Computed values

We ran binary-encounter-Bethe (BEB) theory on Hartree-Fock orbitals with an ωB97M-V threshold on gaseous GeMeI (name: iodo(methyl)germanium) (remark: this method missed its lab check) and found that its peak electron-impact TICS is 12.3 Å². When the aqueous cleavage of the Si-N bond of Si(OSi(OH)3)(OH)2-NHSiH3 (a cluster model of nitride with silica on it) by OH⁻ with N(CH3)4⁺ (associative route in 1 M pre-associated etchant with 3 extra explicit solvent waters) is calculated with PBE0-D3(BJ)/SMD//B3LYP-D4 (remark: this method missed its lab check; ωB97M-V's Si-N barriers are far below those from measured etch rates), the maximum Gibbs energy rise from the reactants or any minimum to a later transition state at 25 °C is 51.2 kJ/mol and the log₁₀(k_TST/s⁻¹) per bond (25 °C, [preassociated etchant] = 1 M) is 3.8. When the formation of SnF₃(OOH) and Si(OH)₄ from H₂O₂ and SnF₃(OSi(OH)₃) in an aqueous medium (1 molar in pure water, molecules treated as undissociated, explicit solvent omitted) is calculated with PBE0-D3(BJ)/SMD//B3LYP-D4 (remark: checked against only a few measurements), the ΔG_rxn at 25 °C is 18.2 kJ/mol. When the polar Pca2₁ phase of ZrO₂ with 12.5 cat.% La and 6.25 cat.% Mo (stress-free, one Zr₂₆La₄Mo₂O₆₄ SQS, monodomain, 1 = long axis, 3 = polarization direction with fluorite as the nonpolar reference) is calculated with PBEsol (remark: not checked against measurements), the piezoelectric tensor element e33 is -1.89 C/m², the piezoelectric tensor element e31 is -1.98 C/m², the piezoelectric tensor element e32 is -1.44 C/m², the piezoelectric tensor element e15 is -0.16 C/m² and the piezoelectric tensor element e24 is 0.79 C/m². We ran ωB97X-D3(BJ) on gaseous S(OH)(OtBu)⁺ (doublet, cation of: (tert-butoxo)(hydroxo)sulfur) and found that its shortest center-to-ligand S-O distance is 1.499 angstrom, its max. central atom-ligand distance d(S-O) is 1.586 angstrom and its angle between two S–O bonds is 104 deg. When a H interstitial defect adjacent to a substitutional Nb impurity at the Hf site (Hᵢ–Nb_Hf) in monoclinic hafnium dioxide (P2₁/c) (M_tot = 1 μ_B at q = +1, M_tot = 0 μ_B at q = 0, metastable state at q = +1) is calculated with HISS, the offset ΔQ of the potential energy curve minima for charge states +1 and 0 is 4.60 amu^½ Å and the largest single-atom relaxation between charge states +1 and 0 is 1.16 angstrom. When Ge-H bond oxidation of GeH₃-H by H₂O₂ together with F⁻ in water (3 additional explicit water molecules, 1 M preassociated etchant, single-step oxidation) is calculated with ωB97M-V/C-PCM//B3LYP-D4 (remark: this method missed its lab check; the change with temperature is unreliable; probably too high, as this functional overestimates saddles with a long O-O bond; ωB97M-V's barriers for Ge and SiGe are far above those from measured etch rates), the log₁₀(k_TST/s⁻¹) per bond (80 °C, [preassociated etchant] = 1 M) is -14.3. When an O atom (bonded to 3 Ga; 3.14 Å from the defect) at interstitial H (charge -1; as H on metal; nearest metals Ga at 1.6 Å, Ga at 2.3 Å, Ga at 2.4 Å, Ga at 2.8 Å and Ga at 3.0 Å) in amorphous InGaO_x (In/Ga = 1/5) is calculated with LAK on r2SCAN geometries (remark: such values missed their lab check; a learned potential made the glass; usually not the lowest form at this charge), the NQCC C_Q for ¹⁷O is 4.40 MHz.